Simulation summary

Crystal & Symmetry & Method & Theoretical largest energy gap near the Fermi level [eV] & Theoretical ε(lowest unoccupied) − ε(highest occupied) [eV] \\
\hline
palladium(IV) fluoride & I4$_{1}$md & BLYP & 0.705 & 0.705 \\